DFT results

dehydrated amorphous SiO2 surface exposing strained silicon atoms and bearing 1.4 free OH groups per square nanometer, C atom (in C3H8N; bonded to 2 H, N and C; one of 2 alike) of reacted Hf(NEtMe)4 (split into C6H16HfN2 (on O and Si) and 2 × C3H8N (on Si)), adsorbate coverage of 0.69 per nm² by PBEsol ΔSCF on r²SCAN+rVV10 geometries (remark: its lab check passed, but had no case like this; one small patch, and a learned potential made the glass; the surface is metastable, as it has a lower form; other products may be lower) → core-level C 1s binding energy (from the vacuum level of the adsorbate-free surface, calibrated to one measured line) 291.10 eV